DFT results

* zinc-blende gallium monophosphide (F$\bar{4}$3m), diffusion of interstitial As, path: the lowest for long-range travel, charge -1: r²SCAN (remark: not checked against measurements) barrier height for migration 1.06 eV
* ZrB2 (P6/mmm), Co migration by the vacancy mechanism, on Zr's site, paired with a vacancy of Zr: RPBE on r2SCAN geometries (remark: not checked against measurements; an upper bound; a lower path may be missing; activation energies built on it missed their lab check) activation energy for migration within the (001) plane 4.24 eV, maximum saddle-point energy of the dopant-moving jumps, with the lowest dopant–vacancy pair as zero 1.39 eV
* α-Ti (P63/mmc), Re migration by the vacancy mechanism, path: the lowest for long-range travel within one plane, on Ti's site, paired with a vacancy of Ti: RPBE barrier height for migration 0.75 eV
* titanium(III) nitride (TiN) (Fm$\bar{3}$m), diffusion of interstitial Li: optB86b-vdW on r2SCAN geometries (remark: not checked against measurements) migration energy for three-dimensional diffusion 1.63 eV, E$_{sol}$ of Li at the highest saddle point (μ_Li = E$_{bulk}$) 5.64 eV
* o-hafnium dioxide (Pca2$_{1}$), diffusion of interstitial Be, path: the lowest for long-range travel along one line, charge +2: HSE (remark: not checked against measurements) barrier height for migration 0.90 eV, volume of migration, defined as +∂E$_{m}$/∂p -0.4 Å³, rate of change of the diffusion barrier with equibiaxial tensile strain in the (001) plane 12 meV/%, slope of the hopping barrier versus tensile strain for uniaxial loading along [100] 15 meV/%
* tantalum(IV) carbide (TaC) (Fm$\bar{3}$m), diffusion of interstitial Ti: HSE06 on r2SCAN geometries (remark: not checked against measurements; a hybrid on so coarse a k-mesh is unreliable in a metal) migration energy for three-dimensional diffusion 0.77 eV
* TaSi2 (P6222), Na migration by the interstitial mechanism: RPBE on r2SCAN geometries (remark: not checked against measurements) E$_{m}$ along [001] 0.66 eV, migration energy for three-dimensional diffusion 1.37 eV, E$_{sol}$ of Na at the highest saddle point (μ_Na = E$_{bulk}$) 7.39 eV
* elemental ruthenium (Ru) (P6$_{3}$/mmc), Cu diffusion via vacancies, occupying the Ru lattice site, associated with a missing Ru atom: PBEsol on r2SCAN geometries (remark: not checked against measurements) migration energy for three-dimensional diffusion 2.17 eV, maximum saddle-point energy of the dopant-moving jumps, with the lowest dopant–vacancy pair as zero 1.33 eV, solute–vacancy binding energy (positive = attractive) 0.25 eV
* molybdenum (Mo) (Im$\bar{3}$m), Mo vacancy hopping, self-diffusion: RPBE on r2SCAN geometries (remark: not checked against measurements) migration energy for three-dimensional diffusion 1.19 eV
* Al3Lu (Pm-3m), interstitial Lu: r²SCAN (remark: this method missed its lab check on diffusion in compounds; its lowest form is Lu on Al's site plus Al interstitial; a lower path may exist) barrier height for migration 0.65 eV, activation energy for diffusion (formation + migration), stoichiometric crystal at 300 °C 4.38 eV, E$_{m}$ relative to the lowest metastable minimum on the path 0.61 eV
* the Nb adatom on Si-terminated C40 NbSi2(10-10), top atoms shifted to the lowest form found in the cut's own cell: RPBE (remark: the same calculation in r2SCAN missed its lab check on pure metals' adatoms; its lowest form is Nb on Si's site plus Si adatom; a lower path may exist) migration energy E$_{m}$ for motion across [010] 1.84 eV, Q$_{⊥}$ (E$_{f}$ + E$_{m}$) for diffusion perpendicular to [010], stoichiometric crystal at 300 °C 3.19 eV, saddle-point energy E$_{sp}$ for jumps transverse to [010], measured from the unreconstructed defect 1.38 eV
* Ti2N (P42/mnm), Ag migration by the vacancy mechanism, on Ti's site, paired with a vacancy of Ti: HSE06 on r2SCAN geometries (remark: not checked against measurements; a hybrid on so coarse a k-mesh is unreliable in a metal; activation energies built on it missed their lab check) E$_{m}$ along [001] 2.61 eV